* rhombohedral HgGa4As4S (11-20) surface (space group R3m, rhombohedral), 6.0 Å thick: DFT (PBEsol) E_surf 0.6 J/m²